LaWN3 (P21/m) by DFT-PBEsol (remark: without LO-TO splitting) => highest zone-center phonon frequency 937 cm-1
LuAlSi (Cmcm) by DFT-PBEsol => formation energy -0.6 eV/atom
ordered CdS₀.₅Te₀.₅ (I4₁/amd, tetragonal) by MACE-MPA-0 (machine-learned potential) => volume 25 Å³/atom
Hg5 Mg2 S7 (R3m, rhombohedral) by PBEsol+D3(BJ) => formation energy -0.7 eV/atom
LuO2 (C2/m) by DFT (r2SCAN) => lowest optical phonon at the zone centre (negative if imaginary) 103.8 cm⁻¹, mean electronic relative permittivity 3.973, long-wavelength refractive index (mean over directions) 1.993
Ru1 W1 (Pmma, orthorhombic), on the lattice of WPt by DFT (LDA) => density of states within about 0.2 eV of the Fermi level 1.236 states/eV per atom, mean Fermi velocity 3.510 10⁵ m/s
Bi1 Cd1 Ga1 Se1 (R3m, rhombohedral) by hybrid DFT (HSE06) => calculated band gap 0.0 eV
Cr1 Cu1 Te4 (P2/m, monoclinic) by DFT (LDA) => density of states within about 0.2 eV of the Fermi level 0.422 states/eV per atom, spin polarisation near the Fermi level -27.67 %, largest spin moment on one atom 2.750 μB
Ag1 Ti2 (I4/mmm, tetragonal) by WC => density of states within about 0.2 eV of the Fermi level 0.706 states/eV per atom, mean Fermi velocity 3.268 10⁵ m/s
O4 Pb2 V1 (I4/mmm, tetragonal), on the lattice of Ba2VO4 by r²SCAN+rVV10 => net magnetic moment 0.1 μB/atom
Fe2 Ga2 S5 (P3̄m1, trigonal) by DFT (LDA) (remark: not the ground state) => spin polarisation near the Fermi level -59.08 %, largest spin moment on one atom 3.009 μB
Al2 As2 Ga3 In1 P4 (Cm, monoclinic) by DFT-PBEsol => mean electron effective mass 0.10 m_e
Bi1 O3 Sb1 (Pna2₁, orthorhombic), -1.5% uniaxial strain along [100] by DFT-PBEsol => energy relative to the unstrained cell 0.694 meV/atom, uniaxial stress, positive in tension -0.865 GPa
Au2 Bi2 Cs1 K3 (Pm, monoclinic) by DFT (r2SCAN) => lattice constant a 6.460 Å, lattice constant b 6.952 Å, lattice constant c 7.163 Å, density 5.811 g/cm³, mean distance to the nearest neighbour 3.154 Å, β of the conventional cell 109.4 °
K2TlVSe4 (I-42m), at 1.5 GPa by PBEsol+DMFT => calculated band gap 1.1 eV
Ag2 Hg1 Pb1 S1 Te3 (Cm, monoclinic) by DFT-PBEsol => volume 31 Å³/atom
Cd2 Pd1 (I4/mcm, tetragonal), on the lattice of PdIn2 by DFT (LDA) => density of states within about 0.4 eV of the Fermi level 0.317 states/eV per atom
Be1 P1 Rb1 (P6₃/mmc, hexagonal) by DFT (r2SCAN) => density 3.094 g/cm³, mean distance to the nearest neighbour 2.615 Å, lattice constant a 3.760 Å, lattice constant c 11.00 Å, mean distance from the Rb site to its 18 nearest neighbours 3.589 Å
Ga2AlAsSeS2 (Cm) by DFT (r2SCAN) => highest zone-centre vibration of the computed cell 433.4 cm⁻¹, energy of mixing from Ga2AlAsSe3 and Ga2AlAsS3 in the Cm structure 11.41 meV/atom
Hf1 Mo1 S8 W2 (P3m1, trigonal) by GFN1-xTB (tight binding) (remark: doubtful: it relaxed to a cell whose proportions differ from the given one's by over 8%) => volume 18 Å³/atom
Ti1 Zr2 (I4/mmm, tetragonal) by DFT-PBEsol => volume 20 Å³/atom
Al2 Ga2 P3 Sb1 (Cm, monoclinic) by DFT-PBEsol => formation energy -0.3 eV/atom
Au1 Lu1 Pd2 (C2/m, monoclinic) by vdW-DF2 => density of states within about 0.4 eV of the Fermi level 0.233 states/eV per atom
mercury indium selenide (I4̄, tetragonal) by PET-OMAD-S (machine-learned potential) => bulk modulus 28 GPa